Calculated properties

r²SCAN+rVV10 predicts that GaBr₂ (C2/m) (at p = 3 GPa) has a longest distance from Br to its first shell of neighbours of 2.446 Å and a change in volume of -12.12 %.
r²SCAN+D3(BJ) predicts that ordered TiCl₁.₅Br₁.₅ (Amm2) ((010) plane strained biaxially by -1.5%) has a longest distance from Br to its first shell of neighbours of 2.571 Å and a strain normal to the (010) plane of 0.827 %.
rVV10 predicts that UO₂Br (Cmcm) has a longest distance from Br to its first shell of neighbours of 3.062 Å.
r²SCAN+D3(BJ) predicts that C10H4Br4N2 (Cc) (at 6 GPa) has a longest distance from Br to its first shell of neighbours of 1.892 Å and a change in volume of -21.03 %.
hybrid DFT (HSE06) predicts that MgLi₂Br₄ (Cmmm) (+1.6% uniaxial strain parallel to [010]) has a longest distance from Br to its first shell of neighbours of 2.807 Å and a mean transverse strain of -0.426 %.
r²SCAN+D3(BJ) gives KOsOBr4 (C2/m) (-0.8% uniaxial strain along [001]) a longest distance from Br to its first shell of neighbours of 2.524 Å and a mean transverse strain of 0.183 %.
HSE06+D3 gives C₁₁H₈BrN₃O (P1̄) (at p = 4 GPa) a longest distance from Br to its first shell of neighbours of 1.870 Å and a change in volume of -17.60 %.
r²SCAN+D3(BJ) gives Br (C2/m) (at 2 GPa) a longest distance from Br to its first shell of neighbours of 2.319 Å and a change in volume of -12.83 %.
r²SCAN+rVV10 gives PdSBr (C2/m) ((001) plane strained biaxially by +3%) a longest distance from Br to its first shell of neighbours of 2.507 Å and a strain normal to the (001) plane of -2.292 %.
HSE06+D3 gives SnIBr2 (C2/m) (-1% biaxial strain in the (001) plane) a longest distance from Br to its first shell of neighbours of 2.469 Å.
HSE06+D3 predicts that C₁₄H₁₀Br₂ (P2₁/c) (at p = 0.5 GPa) has a longest distance from Br to its first shell of neighbours of 1.901 Å and a change in volume of -4.207 %.
r²SCAN+rVV10 gives TlNbOBr4 (C2) (+1.6% biaxial strain in the (010) plane) a longest distance from Br to its first shell of neighbours of 2.568 Å and a strain normal to the (010) plane of -0.526 %.
HSE06+D3 predicts that C₇H₄BrNS (P2₁) (at p = 4.5 GPa) has a longest distance from Br to its first shell of neighbours of 1.879 Å and a change in volume of -21.09 %.
DFT (r2SCAN) predicts that CsUO3Br (P21/m) (+2% uniaxial strain along [010]) has a longest distance from Br to its first shell of neighbours of 3.151 Å and a mean transverse strain of -0.506 %.
r²SCAN+D3(BJ) predicts that C₁₀H₆Br₂AgI₄N₂ (P1̄) (at p = 2 GPa) has a longest distance from Br to its first shell of neighbours of 2.631 Å and a change in volume of -11.47 %.